Task: estimate the PET-OMat-S (machine-learned potential) result for CaNi2GaSi [I4mm].
Answer: bulk modulus 87 GPa

Q: What does PBEsol give for γ-SrRh2As2?
A: The bulk modulus is 86 GPa.

Q: What does PET-MAD-S 1.6 (machine-learned potential) give for CaSnTe2 [R-3m]?
A: The bulk modulus is 39 GPa.

Task: estimate the PBEsol result for RbCsCaH4 [I4mm].
Answer: bulk modulus 18 GPa

Task: estimate the PET-OMat-S (machine-learned potential) result for LaIrNi [P-6m2].
Answer: bulk modulus 110 GPa

Q: What does PBEsol give for In2AlGa3P4Sb2 [Cm]?
A: The bulk modulus is 62 GPa.

Task: estimate the HISS result for TaRu3Al2 [P4/mmm].
Answer: bulk modulus 253 GPa

Task: estimate the LDA result for PdAs2 [C2/c].
Answer: bulk modulus 97 GPa

Q: What does PBEsol give for FeCo2Pd [P4mm]?
A: The bulk modulus is 217 GPa.

Q: What does PBEsol give for Cs4BeBi2 [R-3m]?
A: The bulk modulus is 11 GPa.

Q: What does GAM give for SrCa2S3 [P-3m1]?
A: The bulk modulus is 52 GPa.

Task: estimate the r²SCAN result for RuZr [R-3m].
Answer: bulk modulus 193 GPa

Q: What does PET-OMat-S (machine-learned potential) give for ordered HgS0.4Se0.6 [I-4m2]?
A: The bulk modulus is 43 GPa.

Task: estimate the SevenNet-0 (machine-learned potential) result for Ag2SiTeO6 [R3].
Answer: bulk modulus 95 GPa

Q: What does LDA give for Sn2PbSi [P-6m2]?
A: The bulk modulus is 50 GPa.

Q: What does PBEsol give for Al6P5As [P-4m2]?
A: The bulk modulus is 84 GPa.

Q: What does PET-MAD-S 1.6 (machine-learned potential) give for Ra2LaSbO6 [R-3]?
A: The bulk modulus is 120 GPa.

Task: estimate the PBEsol result for CaHfF6 [Fm-3m].
Answer: bulk modulus 62 GPa

Q: What does PBEsol give for Tl2In3Cl2Br3 [Cm]?
A: The bulk modulus is 21 GPa.

Task: estimate the optB88-vdW result for Mg3AuN [Pm-3m].
Answer: bulk modulus 90 GPa

Task: estimate the PBEsol result for CdHg3S3Te [R3m].
Answer: bulk modulus 54 GPa

Q: What does MACE-MPA-0 (machine-learned potential) give for LaRuNiP2 [I-4m2]?
A: The bulk modulus is 106 GPa.

Q: What does MACE-MPA-0 (machine-learned potential) give for Ag2PtPd [P4/mmm]?
A: The bulk modulus is 122 GPa.

Task: estimate the LDA result for Mg4P2O [I4/mmm].
Answer: bulk modulus 93 GPa